DFT results

crystal & symmetry & case & method & remark & result \\
\hline
α-cristobalite SiO2(101) surface with 4.9 single silanol groups per nm² & - & surface O atom (bonded to Si, and to Sb of the adsorbate; 0.4 Å below the adsorbate-free surface's top heavy atom) beside the adsorbed product of the step O-Sb(OEt)2* + Se(SiMe3)2 → O-Sb(OEt)(Se(SiMe3))* + SiMe3(OEt) (earlier: Sb(OEt)3 binds at O-H and loses OEt as EtOH), coverage 0.61 × 10¹⁴ cm⁻² & r2SCAN+rVV10 & the product may have lower forms & bond length O-Si 1.60 Å; bond length O-Sb (to the adsorbate) 1.95 Å \\
CH3CH2I* → C2H5* + I* on Ru(0001) precovered with 4.9 I/nm² & - & lateral cell area: 1.02 nm² & harmonic transition-state theory on optB88-vdW//rev-vdW-DF2 & the same calculation in rev-vdW-DF2 missed its lab check on clean surfaces' barriers; further bonds break past the saddle & log10 of the forward rate constant in s⁻¹ (200 °C) 10.9; log10 of the forward rate constant in s⁻¹ (300 °C) 11.2; log10 of the forward rate constant in s⁻¹ (400 °C) 11.4; log10 of the backward rate constant in s⁻¹ (300 °C, per site at unit coverages) 6.4 \\
low-density amorphous structure of InGaZnO4 at 4.75 grams per cubic centimetre & - & O vacancy holding one H (charge 0; as H on metal; the missing O was bonded to 2 In and 1 Zn; nearest metals In at 1.6 Å, Zn at 2.4 Å, In at 2.4 Å, Ga at 3.0 Å and In at 3.7 Å) & LAK on r2SCAN geometries & not checked against measurements; a learned potential made the glass; it may ionize in a larger cell; this form is never the stable one in HSE06 & standard deviation of the whole ESR pattern from In, Ga and H hyperfine splittings 295.2 mT; standard deviation of the whole ESR pattern from In, Ga and H hyperfine splittings (without the nucleus that adds most) 69.3 mT; participation ratio of the spin (as a share of a cell of about 170 atoms) 0.053 \\
clean (-111) surface of HfO2 in the monoclinic phase & - & band of the symmetric C-H stretch of CH3 bonded to Si (the higher in wavenumber of 2 such; one mode per cell) at the reacting site after the step SiMe2(NMe2)2 → SiMe2(NMe2)* + NMe2*, A_cell = 1.3 nm² & PBEsol & such values missed their lab check in r2SCAN+rVV10; the product may have lower forms & harmonic wavenumber 2954 cm-1 \\
CeO2 & Fm-3m & fluorite structure, (001)[100] shear, other stress components relaxed & r2SCAN & - & distance between the Ce-O neighbours that the load stretches most (at 17.5% shear strain) 2.509 Å; distance between the Ce-O neighbours that the load stretches most (at 21% shear strain) 2.547 Å; distance between the Ce-O neighbours that the load stretches most (at 24.5% shear strain) 2.587 Å \\
TiN & Fm-3m & cleavage fracture on a (100) plane decorated with Cr_Ti substitutional defects, 2.79 Cr/nm² (1 per 4 in-plane primitive cells), charge-neutral cell, cleaved between planes 2.12 Å apart, Ti and N in the outermost layer of both faces & r2SCAN & not checked against measurements & change in the rigid work of separation per Cr atom (from the pure crystal's) -0.39 eV; peak traction (in rigid separation) 31.7 GPa; relative change in the peak traction (from the pure crystal's) -1.0 % \\
OH-terminated α-Al2O3(0001) with 15.3 bridging OH nm⁻² & - & band of the Al-O stretch of OH bonded to two Al (mixed with the Al-O stretch of OH bonded to two Al and Ti; the lower in wavenumber of 2 such; one mode per cell) at the reacting site after the step O-SiMe3* + TiCl4 → O-TiCl3* + SiMe3Cl (earlier: SiMe3(NMe2) binds at O-H and loses NMe2 as HNMe2), A_cell = 1.4 nm² & r2SCAN+rVV10 & such values missed their lab check in r2SCAN+rVV10; the product may have lower forms; less sure, as it couples to atoms that were held & harmonic wavenumber 635 cm-1 \\
SiH2CH3 adsorbed on Ru/Si-terminated CsCl-type RuSi(110) precovered with 14.4 Si per nm² & - & lateral cell area: 0.97 nm² & rev-vdW-DF2 & the surface itself rearranges & shortest bond from adsorbate Si to surface Si 2.36 Å; C-H bond length within the adsorbate 1.10 Å; C-Si bond length within the adsorbate 1.89 Å; Si-H bond length within the adsorbate 1.50 Å \\
InAl3As4 & P-43m & Be on Al's site, an ordered alloy & r2SCAN with HSE06 band edges & this method missed its lab check & highest stable charge 0.00 e; lowest stable charge -1 e \\
amorphous-phase Ga2O3 & - & O atom (bonded to 3 Ga; 2.55 Å from the defect) at interstitial H (charge +1; as a hydroxyl; nearest metals Ga at 2.5 Å, Ga at 2.5 Å, Ga at 2.6 Å, Ga at 2.8 Å and Ga at 2.8 Å) & HSE06 on r2SCAN geometries & such values missed their lab check; a learned potential made the glass & quadrupole coupling C_Q of ¹⁷O 5.21 MHz \\
dissociation step *OC(O)CCO → *CC(O)O + *CO on the (100) facet of Ir & - & - & rev-vdW-DF2 & this method missed its lab check & activation barrier from the adsorbed reactant 0.40 eV \\
Cl-terminated Si(100)-(2×1) (one Cl per dimer atom) & - & C atom (bonded to 3 H and Al; one of 2 alike) of intact adsorbed AlHMe2, coverage 0.85 × 10¹⁴ cm⁻² & r2SCAN+rVV10 & at best metastable, as a reacted form is lower & shortest bond length C-H 1.09 Å; longest bond length C-H 1.10 Å; bond length C-Al 1.95 Å; height above the adsorbate-free surface's top heavy atom 2.1 Å \\